| compound | case | theory | remark | result |
|---|---|---|---|---|
| adsorbed MoF5 on Mo(110) with preadsorbed F at 7.1 atoms/nm² | periodic surface cell of 1.12 square nanometres | RPBE//rev-vdW-DF2 | the same calculation in rev-vdW-DF2 missed its lab check on clean surfaces; the layer rearranges into a higher form than its reference, and a lower one may exist; it may split as it lands | adsorption energy (negative values indicate binding) -1.52 eV |
| antipolar orthorhombic (Pbca) HfO2 with Al on 12.5% of the cation sites and compensating vacancies on 3.12% of the O sites, with the dopants filling adjacent cation planes in turn, normal to the polar phase's b axis | unstrained Hf28Al4O62 supercell | r²SCAN+rVV10 | not checked against measurements | shortest axis of the pseudocubic unit cell 4.937 Å; intermediate pseudocubic lattice constant 5.016 Å; pseudocubic long-axis length 5.185 Å |
| the gas-phase ligand exchange Ru(C2H5)Cp(CO)2 + SiH2Cl2 → RuCpCl(CO)2 + SiH2ClCH2CH3 | - | transition-state theory with Eckart tunneling on r²SCAN-D4//ωB97X-D3(BJ) | not checked against measurements; part of the path wasn't followed, so the barrier may be higher | log10(k_∞/cm³ molecule⁻¹ s⁻¹) at 100 °C -34.3; log10(k_∞/cm³ molecule⁻¹ s⁻¹) at 200 °C -30.3; log10(k_∞/cm³ molecule⁻¹ s⁻¹) at 300 °C -27.6; log10(k_∞/cm³ molecule⁻¹ s⁻¹) at 400 °C -25.8 |
| isolated neutral Al–Sb atom pair | lowest electronic state found, head-on collision, vs. center-of-mass energy | scalar-relativistic Hartree-Fock | not checked against measurements | minimum approach distance at an energy of 1 eV 2.103 Å; minimum approach distance at an energy of 3 eV 1.933 Å; minimum approach distance at an energy of 10 eV 1.649 Å; minimum approach distance at an energy of 30 eV 1.343 Å; minimum approach distance at an energy of 100 eV 1.028 Å; minimum approach distance at an energy of 300 eV 0.790 Å |
| Co5 cluster on Cu(100) | lowest-energy geometry found, no chemical reaction with the support | r²SCAN+rVV10 | this method missed its lab check | E_b = [n E_adatom/slab − E_cluster/slab − (n − 1) E_slab]/n 0.46 eV; E_(N−1) + E_1 − E_N (adsorbed clusters and isolated adatom) 0.53 eV; binding energy per atom relative to free atoms (positive = bound) 3.87 eV; E_3 + E_2 − E_N (adsorbed clusters, N the total number of atoms) 0.90 eV |
| gas-phase Co(CO)2(NO)⁺ production via e⁻ + Co(CO)3(NO) → Co(CO)2(NO)⁺ + CO + 2e⁻ | - | ωB97M-V//ωB97X-D3(BJ) | not checked against measurements; far from the other functionals; spin-contaminated | 0 K thermochemical threshold energy 8.47 eV |
| reaction MoCl2(CO)3(g) + e⁻ → MoCl2(CO)2(g) + CO⁺(g) + 2e⁻ | - | r²SCAN-D4//ωB97X-D3(BJ) | not checked against measurements; a ground state's spin is unsure | 0 K thermochemical threshold energy 14.89 eV |
| amorphous SiO2 with 4.1 OH per nm² | reaction O-H* + HfCl4 → O-HfCl3* + HCl at a full inhibitor layer of dichlorodimethylsilane (bound by SiMe2Cl2 + H* → SiC2H6Cl* + HCl; 2.8 per nm²), 1.45 nm² cell, gas at 10 Pa | transition-state theory on ωB97M-V//r²SCAN+rVV10 | not checked against measurements; one patch of a glass that a learned potential made; the slab has a lower form; with estimated vibrations | log10(r_net / s⁻¹) per site at 150 °C, competing reactions neglected -2.1; log10(r_net / s⁻¹) per site at 250 °C, competing reactions neglected -1.8; log10(r_net / s⁻¹) per site at 350 °C, competing reactions neglected -1.7 |